Ge dangling bond (backed by two Si and one Ge) with added OH near the interface of SiO2 on relaxed Si0.5Ge0.5(001), z = 0.5 Å into Si₀.₅Ge₀.₅, with z = 0 at interface 2 by HSE06 hybrid DFT (remark: one site in one model; the passivant doesn't stay bonded at the defect; the defect moves or rebonds away from this site; its rebonding leaves an atom further out short of a bond) -> total spin magnetisation in charge state -2 0.00 μ_B
one Br atom on free-standing graphene with a six-atom hole (one ring) whose 6 rim atoms each carry one H by r2SCAN+rVV10 (remark: r2SCAN+rVV10 missed the one such barrier measured) -> transition-state energy for permeation relative to the free atom 1.12 eV, energy relative to ½ Br₂ at the transition state for passing through 2.27 eV, energy at the highest point of the path through the sheet, relative to an adatom on the pristine sheet 1.86 eV
the reaction SiCl2CH3* → SiClCH3* + Cl* on Mo/Si-terminated tetragonal MoSi2(110) by rev-vdW-DF2 (remark: not checked against measurements) -> reaction energy with each species adsorbed separately -0.19 eV
clean W(110) surface, Se atom (bonded to 4 W of the surface) of reacted H2Se (split into Se (on W) and 2 × H (on W)), coverage 0.88 × 10¹⁴ cm⁻² by PBEsol ΔSCF on r2SCAN+rVV10 geometries (remark: not checked against measurements; other products may be lower) -> shift in Se 3d5/2 core ionisation energy (binding energy plus adsorbate-free surface work function) relative to selenium attached to 2 H in H₂Se gas -3.03 eV
Sr-site co-substituted SrZrO₃ perovskite (1 Bi + 1 Na, 8-f.u. cell), min-energy config. found, stress = 0, SG Pm, axes apc ≤ bpc ≤ cpc by DFT-LDA (remark: the same calculation in PBEsol on the r2SCAN+rVV10 structure missed its lab check; functionals give different space groups) -> optical relative permittivity parallel to a 4.91, b-axis optical permittivity 4.84, ε∞ along c 4.84
ZrSi₂ (space group Cmcm), Ir diffusion via vacancies, substitutional on the Zr site, bound to V_Zr, lattice parameters c < a < b by r2SCAN meta-GGA (remark: this method missed its lab check; an upper bound) -> diffusion activation energy at constant vacancy concentration 3.44 eV
amorphous In-Ga-Zn-O (In:Ga:Zn = 1:3:6), Zn atom (with a share of the trapped electrons; neighbours O at 1.97, 2.09 and 2.21 Å; nearest metal Ga at 2.55 Å; 1.3 Å from the defect) at an O vacancy with one H 2.5 Å away (charge -1; as H on metal; the missing O was bonded to 1 Ga and 2 Zn; the metals nearest to the vacant site are Zn at 1.3 Å, Ga at 1.7 Å, Ga at 2.8 Å, Zn at 2.9 Å and Zn at 3.4 Å) by HSE06 on r2SCAN geometries (remark: such values missed their lab check; a learned potential made the glass; metals trap two of the electrons, and in HSE06 such forms are almost never as stable as charge +1) -> ⁶⁷Zn quadrupolar coupling constant C_Q -24.4 MHz, electric field gradient asymmetry parameter 0.51
amorphous In-Ga-Zn-O (In:Ga:Zn = 1:2:1), O atom (bonded to 3 Ga; 3.76 Å from the defect) at interstitial H (charge -1; as a hydroxyl; nearest metals In at 2.7 Å, In at 2.9 Å, Ga at 3.1 Å, Ga at 3.2 Å and In at 3.2 Å) by HSE06 on r2SCAN geometries (remark: such values missed their lab check; a learned potential made the glass; metals trap two of the electrons, and in HSE06 such forms are almost never as stable as charge +1; includes a lasting rearrangement of the glass) -> ¹⁷O C_Q 5.12 MHz
m-ZrO₂, interstitial F atom paired with a F-for-O substitution, charge -1, spin 1/2, on the O site with 3 Zr at a mean 2.09 Å, about C1 symmetry, nucleus: Zr with 6 O at 2.13 to 2.30 Å and 2 F at 2.31 to 2.52 Å, with the most spin by DD-PBE0 on HSE06 geometries -> atomic spin population (Voronoi partitioning) 0.503 electrons
H loss from SiH₃Cl* to give SiH₂Cl* and H* on the Si-terminated (110) facet of Mo₃Si already carrying 5.9 I adatoms per nm², lateral cell area: 1.35 nm² by harmonic transition-state theory on rev-vdW-DF2 (remark: this method missed its lab check on clean surfaces' barriers; the layer rearranges into a higher form than its reference, and a lower one may exist; getting through the layer probably has a higher barrier) -> decadic logarithm of the forward rate coefficient in s⁻¹ at 200 °C 4.2, decadic logarithm of the forward rate coefficient in s⁻¹ at 300 °C 5.4, decadic logarithm of the forward rate coefficient in s⁻¹ at 400 °C 6.2, log10 of the site-normalized backward rate constant in s⁻¹ at unit coverages, 300 °C 12.4, log10 of the probability of reaction per impinging gas molecule at 300 °C, provided the layer does not block it -7.8
4H-SiC (space group P63mc), Sc on Si's site next to a vacancy of C, 4H polytype, charge -1, on the C site with 4 Si at 1.88 to 1.90 Å and the Si site with 4 C at 1.88 to 1.89 Å, atom: Si with 3 C at 1.90 to 1.91 Å, 1.9 Å from the defect by HSE06 ΔSCF on r2SCAN geometries (remark: such values missed their lab check; the ground state's spin is unsure; the frozen core may make Si's shifts 10 to 20% too large) -> Si 2p binding energy shift with respect to the corresponding site in the pristine bulk -1.50 eV, Si 2p XPS chemical shift vs. the mean of all silicon sites in the defect-free crystal -1.48 eV
a-InGaZnO₄ (cooling rate 3 K/ps), In atom (with a share of the trapped electrons; neighbours O at 2.09, 2.17 and 2.18 Å; nearest metal In at 2.84 Å; 2.15 Å from the defect) at an O vacancy holding one H (charge -1; as H on metal; the missing O was bonded to 2 In and 2 Zn; nearest metals In at 1.7 Å, Zn at 1.9 Å, In at 2.1 Å, Zn at 2.4 Å and Ga at 3.4 Å) by r2SCAN ΔSCF (remark: not checked against measurements; a learned potential made the glass; it may ionize in a larger cell; metals trap two of the electrons, and in HSE06 such forms are almost never as stable as charge +1; without the cell's charged background, about 0.2 eV higher per unit of positive charge) -> In 3d XPS binding energy shift vs. the mean over In atoms in the defect-free film -0.46 eV
initially bare In0.5Ga0.5As(110), after adsorbing 1.4 Cl per nm², reaction 1/2 Cl2(g) → Cl(surface), 1.46 nm² cell by HSE06//r2SCAN+rVV10 (remark: r2SCAN+rVV10 missed its lab check on metals; a rebuilt layer, which a real surface needn't reach; the alloy is an ordered stand-in) -> ΔEr averaged over coverage from 0 to this value -1.54 eV
RP-phase Ba₅Sn₄O₁₃, relaxed to zero stress, I4/mmm symmetry by r2SCAN+rVV10 (remark: not checked against measurements) -> ECN of Sn 6, maximum atomic displacement of Sn relative to its ideal position 0.02 Å, maximum atomic displacement of O relative to its ideal position 0.02 Å
Y-O bond scission by aqueous HF₂⁻ in Y(OH)₂(H₂O)-OSi(OH)₃ (a model cluster for Y silicate), 3 additional explicit water molecules, 1 M etchant, pathway in which the metal first binds the incoming group by ωB97M-V/C-PCM//B3LYP-D4 (remark: this method missed its lab check; the metal has fewer neighbors than in many solids, so may react far more easily than its film; the metal may hold too few waters; ωB97M-V's barriers on metals are below measured ones; forms with a further bridge, which can be much lower, were left out) -> ΔG‡ at 25 °C (maximum rise in G from the reactants or any prior minimum) 33.2 kJ mol⁻¹, log10 of the reaction rate per bond in 1/s from the Eyring equation at 25 °C with 1 M etchant 7.0
C (space group Fd3̄m), substitutional Zr atom, charge -1, spin 1/2, about D2d symmetry, nucleus: C with 4 C at 1.48 to 1.57 Å, 2.61 Å from the atom with the most spin, mean of 8 alike by DD-PBE0 on HSE06 geometries -> A_iso(¹³C) 54.0 MHz, dipolar part of the ¹³C hyperfine interaction, (A∥ − A_iso)/2 0.98 MHz, atomic spin population (Voronoi partitioning) 0.016 electrons
non-crystalline In-Ga oxide of metal composition In:Ga = 1:1, Ga atom (bonded to 5 O at 1.85 to 2.28 Å), melt-quench model no. 6, without defects by LAK on r2SCAN geometries (remark: such values missed their lab check; a learned potential made the glass) -> nuclear quadrupole coupling constant C_Q of ⁷¹Ga 12.4 MHz
non-crystalline In-Zn oxide of metal composition In:Zn = 1:1, O atom (of a hydroxyl; neighbours Zn at 2.04 Å (which has 4 O), Zn at 2.12 Å (4 O), In at 2.36 Å (5 O); H at 0.974 Å; 0.97 Å from the defect) at interstitial H (charge -1; as a hydroxyl; nearest metals Zn at 2.3 Å, Zn at 2.5 Å, In at 2.8 Å, Zn at 3.3 Å and In at 3.3 Å) by HSE06 ΔSCF on r2SCAN geometries (remark: a learned potential made the glass; it may ionize in a larger cell; metals trap two of the electrons, and in HSE06 such forms are almost never as stable as charge +1; without the cell's charged background, about 0.2 eV higher per unit of positive charge) -> O 1s XPS binding energy shift vs. the mean over O atoms in the defect-free film 1.47 eV
Mo atom inserted into amorphous Ge₂As₃Se₅, charge state +4, averaged over the lowest-energy site in each cell by r2SCAN meta-GGA (remark: this method missed its lab check; a learned potential made the glass; charge or spin leaves the guest in some cells; the guest binds to a flaw of the glass in some cells) -> first-neighbour distance of the Mo atom 2.48 Å
enolic hexafluoroacetylacetone on pristine copper(100), associative (non-dissociative) adsorption at 0.99 nm⁻² by r2SCAN+rVV10 -> deformation energy of the substrate 0.17 eV, adsorbate preparation energy 2.07 eV, interaction energy of the deformed adsorbate and surface -3.82 eV, Ec^nl contribution to E_ads -0.73 eV
dissociation step *MoO(C₆H₆) → *MoO + *C₆H₆ on the (321) facet of Mo by harmonic transition-state theory on RPBE//rev-vdW-DF2 (remark: an adsorbate's ring lies on the surface, and has nearly left its metal; no saddle was found on the path) -> decadic logarithm of the forward rate coefficient in s⁻¹ at 200 °C 9.6, decadic logarithm of the forward rate coefficient in s⁻¹ at 300 °C 10.4, decadic logarithm of the forward rate coefficient in s⁻¹ at 400 °C 11.0
otherwise H-covered InN(0001), reaction H2(g) + C2H5* → H* + C2H6(g) (exchange with a surface group; the molecule's H atom bonds to the surface group's C atom, and the rest of the molecule stays on the surface) at a surface In atom, H on three top atoms in four, a neighbouring In bears H, 1.30 nm² cell by rev-vdW-DF2//r2SCAN+rVV10 (remark: not checked against measurements) -> transition-state energy relative to the adsorbed state 0.99 eV, transition state energy with respect to the isolated reactants 0.86 eV, barrier for the back reaction of the adsorbed products 1.36 eV
monoclinic Ga₂O₃, Ge-for-Ga substitution paired with a Fe-for-Ga substitution, charge 0, spin 2, on the Ga site with 4 O at a mean 1.84 Å and the Ga site with 6 O at a mean 2.00 Å, about C1 symmetry, nucleus: Ge with 4 O at 1.73 to 1.78 Å, part of the defect, 3.32 Å from the atom with the most spin by PBEsol on HSE06 geometries -> germanium-73 quadrupole coupling constant (QCC) 24.7 MHz, atomic spin population (Voronoi partitioning) 0.005 electrons
Au(111) clean surface, reaction CoCp(CO)2 → Co(C5H5)(CO)* + CO* (dissociative adsorption), lateral cell area of 1.16 nm² by rev-vdW-DF2//r2SCAN+rVV10 (remark: r2SCAN+rVV10 missed its lab check on barriers) -> transition-state energy relative to the adsorbed state 0.78 eV, transition state energy with respect to the isolated reactants 0.00 eV, activation energy of the reverse reaction 0.20 eV, effective energy barrier (largest climb from any state to any later state on the path) 0.78 eV